Simulation summary

[transition-state theory on r2SCAN+rVV10] methyl-functionalized amorphous SiO2 (model of SiOCH) with 2.8 Si-CH3/nm² and 1.4 OH/nm², reaction OH* + aniline → NHPh* + H2O, A = 1.45 nm², P = 10 Pa (remark: this method missed its lab check on sticking probabilities; one patch of a glass that a learned potential made; the slab may have a lower form; with estimated vibrations): activation energy for reaction out of the adsorbed state from the Arrhenius equation at 250 °C = 1.66 eV, base-10 logarithm of the Arrhenius A factor for reaction from the adsorbed precursor state in s⁻¹ at 250 °C = 11.8, log10 k_fwd (k_fwd in s⁻¹, adsorbed reactant) at 250 °C = -4.2, log10(k_−1/s⁻¹) for the reverse step at 250 °C = 3.2, log10 of the reaction probability at 250 °C = -13.9
[CCSD(T)//ωB97X-D3(BJ)] CuCl + N2 dissociation channel of the isolated CuCl(N2) molecule (remark: not checked against measurements): BDE(0 K) = 1.21 eV
[rev-vdW-DF2] Pt in place of one Si atom in the top plane of the Ru/Si-terminated CsCl-type RuSi(110) surface: vertical position of Pt above the clean surface's outermost atoms = 0.27 Å, off-site displacement of Pt = 0.27 Å, r(Pt–nearest Si) = 2.61 Å, r(Pt–nearest Ru) = 2.70 Å, net Bader charge of Pt = -0.55 e, maximum host-atom displacement = 0.34 Å
[ωB97M-V/C-PCM//B3LYP-D4] Si–O bond cleavage in SiF3-OSiH3 (a cluster model of SiO2) by H2PO4⁻ in aqueous solution, 1 M etchant, 3 more waters treated explicitly, associative channel (remark: this method missed its lab check; in ωB97M-V/SMD it lies below a neighboring minimum, so is no barrier from that side): ΔG_TS4 relative to the sum of the isolated reactants (H transfer, T = 25 °C) = -11.9 kJ/mol
[DFT (r2SCAN)] amorphous In-Ga oxide (In:Ga = 3:1), O atom (neighbours In at 2.11 Å (which has 5 O), In at 2.17 Å (5 O), In at 2.28 Å (5 O), In at 2.33 Å (5 O); 2.75 Å from the defect) at an O vacancy (charge +1; the missing O was bonded to 4 In; nearest metals In at 2.0 Å, In at 2.2 Å, In at 2.3 Å, In at 3.0 Å and Ga at 3.2 Å) (remark: not checked against measurements; a learned potential made the glass; it may ionize in a larger cell; this form is never the stable one in HSE06): isotropic component of the ¹⁷O hyperfine tensor = -68.9 MHz, ¹⁷O hyperfine coupling A_xx (smallest-magnitude principal value) = -60.2 MHz, principal value of A(¹⁷O) with the second-largest magnitude = -60.3 MHz, largest-magnitude principal value of the ¹⁷O hyperfine tensor = -86.2 MHz
[r2SCAN+rVV10//rev-vdW-DF2] Pt(MeCp)(CH3)3 adsorbed on Pt(111) (remark: the same calculation in rev-vdW-DF2 missed its lab check): energy of adsorption (negative = exothermic) = -1.87 eV, formation energy, ΔE_form, using solid Pt, CH4 gas and H2 gas as references = 8.93 eV
[transition-state theory on optB88-vdW//r2SCAN+rVV10 (no better than guessing on published processes)] bare Cu(111) as against amorphous HfO2 with 6.7 × 10¹⁴ OH/cm², initial uptake of methoxo(methyl)bis(methylcyclopentadienyl)hafnium after the inhibitor pyridine (100 Pa; a layer with a one-molecule gap in each cell wherever it stays), precursor pressure at the surface 10 Pa (remark: r2SCAN+rVV10 missed its lab check on sticking probabilities; first steps on ideal surfaces, not a film's selectivity; one patch of a glass that a learned potential made; the limits are for a further step that takes 1 s or no time; this approach missed its lab check on selectivity; uptake on Cu(111) may be too low; uptake on HfO2 may be too low): lower bound on log10(r_uptake on Cu(111) / r_uptake on HfO2) at 150 °C = -10.3, lower bound on log10(r_uptake on Cu(111) / r_uptake on HfO2) at 250 °C = -9.7, lower bound on log10(r_uptake on Cu(111) / r_uptake on HfO2) at 350 °C = -6.5, upper limit of log10 of the uptake rate on Cu(111) over that on HfO2 at 150 °C = -1.0, upper limit of log10 of the uptake rate on Cu(111) over that on HfO2 at 250 °C = -0.9, upper limit of log10 of the uptake rate on Cu(111) over that on HfO2 at 350 °C = -0.9
[r2SCAN-D4//ωB97X-D3(BJ)] gaseous Ru(C2H4)⁺, quartet, cation of: (ethylene)ruthenium (remark: the doublet is spin-contaminated, so the true gap may differ much): E_el(doublet) − E_el(quartet) = 0.51 eV
[HSE06 on r2SCAN geometries] amorphous In-Ga-Zn oxide (In:Ga:Zn = 4:2:3), In atom (bonded to 5 O; 3.77 Å from the defect) at an O vacancy holding two H (charge +2; as one H on metal and a hydroxyl; the missing O was bonded to 3 In; nearest metals In at 2.1 Å, In at 2.5 Å, Zn at 2.8 Å, In at 2.9 Å and Zn at 3.4 Å) (remark: such values missed their lab check, which had only other elements; a learned potential made the glass): indium-115 quadrupolar coupling C_Q = -251 MHz
[rev-vdW-DF2//r2SCAN+rVV10] AlMe2Cl adsorbed on hydroxylated wurtzite ZnO(10-10), with 3.0 terminal OH, 3.0 bridging OH and 3.0 H2O per nm², adsorbed without dissociation, 0.75/nm² (remark: not checked against measurements; a bond of the surface opens): adsorption energy relative to ½ [AlMe2Cl]2 = -1.12 eV
[r2SCAN with HSE06 band edges] calcium fluoride (CaF2) [Fm-3m], phosphorus replacing fluorine: ZPL position for electron capture by a center of charge +2 = 5.13 eV, Franck–Condon relaxation energy on electron trapping by the +2 charge state = 3.19 eV, average phonon energy ⟨ħω⟩ for electron trapping at a defect of charge +2 = 45 meV, lower bound on the electron–phonon coupling strength (Huang–Rhys S) for electron capture at defect charge +2 = 71.2, classical NMP barrier (e⁻ capture, initial charge state +2) = 0.29 eV, emission linewidth at 300 K for electron capture by the +2 charge state = 1.06 eV
[B2GP-PLYP-D3(BJ)//ωB97X-D3(BJ)] gas-phase dissociative electron attachment e⁻ + InCl2(OSiMe3) → InCl2 + OSiMe3⁻ (remark: not checked against measurements): thermochemical onset at 0 K = 0.83 eV
[DFT (r2SCAN)] Al [Fm-3m], (111) cleavage through a layer of substitutional Be on Al sites, beryllium sheet concentration 3.63/nm², equivalent to 1 in every 4 primitive planar cells, neutral supercell, split at an interlayer distance of 2.30 Å: rigid decohesion energy at an opening of 2.2 Å = 1.846 J m⁻², ideal work of separation (rigid, fully separated) = 2.049 J m⁻²
[harmonic transition-state theory on RPBE//rev-vdW-DF2] surface step cyclo[CH(SiI2)CHCHCHCH]* → (Cp)* + SiI2* on the Si-terminated C54-TiSi2(111) surface (remark: the surface itself rearranges): log10 of the reverse rate constant in s⁻¹ at 300 °C, per site at unit coverages = 6.1
[PBEsol on r2SCAN+rVV10 geometries] tin-alloyed rutile TiO2 containing 1 Sn in place of Ti per 8 formula units, stress-free, space group C2/m, the ideal rutile cell's axes a ≤ b (remark: this method missed its lab check): electronic contribution to the permittivity along a = 6.81, b-axis optical permittivity = 6.81, optical-frequency dielectric constant for E ∥ c = 8.07
[harmonic transition-state theory on RPBE//rev-vdW-DF2] loss of one H atom from adsorbed CHCOH to the Ru(10-11) surface, leaving CCOH* and H*: log10(k_1/s⁻¹), forward step, T = 200 °C = 7.0, log10(k_1/s⁻¹), forward step, T = 300 °C = 8.2, log10(k_1/s⁻¹), forward step, T = 400 °C = 8.9, log10 of the reverse rate constant in s⁻¹ at 300 °C, per site at unit coverages = 6.0, log10 of the reactive sticking probability at 300 °C = 0.0
[PBEsol on rescaled r2SCAN geometries (VASP)] Si [Fd-3m], Pb on Si's site at the intrinsic stacking fault on (111), charge 0, relative to its site in the bulk (remark: not checked against measurements): E_site at d = 0.4 Å from the fault center (hexagonal layer) = -0.080 eV, E_site at d = 2.8 Å from the fault center (hexagonal layer) = -0.061 eV
[CCSD(T)//ωB97X-D3(BJ)] AsClBr → AsBr + Cl (gas phase) (remark: not checked against measurements): BDE(0 K) = 3.03 eV
[hybrid DFT (HSE06)] O-vacancy defect in a-In-Ga-Zn-O of metal composition In:Ga:Zn = 4:1:1 (atomic), number of atoms: 174, sample index: 2 (remark: a learned potential made the glass; not checked against measurements; the RPA puts such levels lower in energy; corrected for the glass's own relaxation): trap depth below E_C of the (+2/0) level, with the energetically preferred site taken for each charge = -0.35 eV
[r2SCAN ΔSCF on r2SCAN+rVV10 geometries] bare CoSi2(111) slab whose topmost trilayer is Si–Co–Si, C atom (bonded to H, N and C) of intact adsorbed pyrrole, areal coverage of 0.91 per square nanometer (remark: not checked against measurements): core-level C 1s binding-energy shift (relative to C bonded to H, N and C in gaseous pyrrole, after adding the adsorbate-free surface's work function) = -0.37 eV, initial-state part of the C 1s shift (relative to C bonded to H, N and C in gaseous pyrrole, after adding the adsorbate-free surface's work function) = 2.79 eV, final-state (screening) part of the C 1s shift (relative to C bonded to H, N and C in gaseous pyrrole, after adding the adsorbate-free surface's work function) = -3.16 eV
[HSE06 on r2SCAN+rVV10 geometries] t-phase HfO2 (P42/nmc) with 6.25% Mg (cation-site basis) and 3.12% compensating O vacancies (O-site basis), fully relaxed, single Hf30Mg2O62 SQS (remark: not checked against measurements; the tetragonal cell is distorted, and is tetragonal only on average): calculated E_gap (counting any defect levels) = 6.04 eV
[rev-vdW-DF2] MoBr4 on the (110) surface of molybdenum precovered with 8.0 nitrogen atoms per nm², in-plane cell area 1.12 nm² (remark: the layer rearranges into a higher form than its reference, and a lower one may exist; an adsorbed state may be short-lived; it may split as it lands): nearest-neighbour distance from adsorbate Mo to surface Mo = 2.68 Å, minimum adsorbate–surface Br–Mo distance = 2.70 Å, largest Mo-Br bond length inside the adsorbate = 2.84 Å
[DFT (LDA)] rutile TiO2 with 2 Al for Ti and 1 O vacancy in 8 formula units, lowest arrangement found, (110) film at 0% biaxial strain, space group Cm (remark: not checked against measurements): strain energy relative to the unstrained cell = 0.0 meV per formula unit, mean biaxial stress (negative if compressive) = 0.0 GPa
[rev-vdW-DF2//r2SCAN+rVV10] bare amorphous Al2O3, reaction Al* + 3 HCl(g) + PMe3(g) → Al vacancy holding 3 H + AlCl3(PMe3)(g) at a top Al atom (originally bonded to 3 O), 1.11 nm² cell (remark: not checked against measurements; one patch of a glass that a learned potential made): energy of the overall reaction per atom removed = -3.42 eV